crystal; symmetry; case; method; work function φ [eV]
NiCu5; C2/m; (010) surface, 5.4 Å film; r2SCAN; 4.69
CuZnS2; Pmc21; (010) surface, 6.5 Å film; PBE+D3; 5.75